Calculated properties

transition-state theory on HSE06-D3(BJ)//r²SCAN+rVV10 predicts that the etch step (*Si)SiF3 + HF(g) → *SiH + SiF4(g) (HF breaking the last Si-Si back bond; once the site has reacted with 2 HF) on H-Si(110) surface with each top Si atom singly terminated (cell area 1.25 nm²) (remark: r2SCAN+rVV10 missed its lab check on barriers) has a log10 of the reaction rate per free site in s⁻¹ from the gas phase at 1 Torr and 25 °C of -22.6, a log10 of the reaction rate per free site in s⁻¹ from the gas phase at 1 Torr and 250 °C of -11.9, a log10 of the reaction rate per free site in s⁻¹ from the gas phase at 1 Torr and 600 °C of -6.0 and a common logarithm of the rate coefficient in s⁻¹ for crossing the barrier from the adsorbed state at 25 °C of -16.2.